Calculated properties

When CsTl2BiF6 (Pmmm, orthorhombic) is calculated with DFT-HSE06, the electronic permittivity is 2.99, the lowest optical vibration is -52 cm⁻¹ and the top vibration frequency is 372 cm⁻¹.
When BaAg2Bi2 (P4/nmm, tetragonal) is calculated with DFT-r2SCAN, the spin polarisation of the current, negative for the minority spin is 0.0 %, the lowest plasma frequency of any direction is 1.56 eV, the highest plasma frequency of any direction is 4.70 eV, the resistivity times mean free path is 25.6 10⁻¹⁶ Ω m², the resistivity times mean free path, along the best axis is 18.4 10⁻¹⁶ Ω m² and the resistivity times mean free path, along the worst axis is 118.4 10⁻¹⁶ Ω m².
We ran DFT-HSE06 on RbTaO2Cl2 (P4/mmm) and found that its computed least direct gap is 4.39 eV.
We ran DFT-r2SCAN on LuAgZnS3 (R3m, rhombohedral) (remark: without LO-TO splitting) and found that its top optical phonon is 377 cm⁻¹.